First-principles data

Task: estimate the r²SCAN result for CoH<sub>7</sub>K<sub>2</sub> (P6<sub>3</sub>mc, hexagonal).
Answer: enthalpy of formation -0.22 eV/atom